According to HSE06, Ba₂SiTe₄ (No. 11) has a calculated least direct gap of 1.91 eV.

According to HSE06, AuF₄ (No. 14) has a calculated least direct gap of 1.76 eV.

At the HSE06 level, Al₃HO₅ (No. 9) shows a calculated least direct gap of 6.03 eV.

According to HSE06, O₇Si₂Tl₆ (No. 147) has a calculated least direct gap of 2.20 eV and a calculated band gap with spin-orbit coupling of 2.08 eV.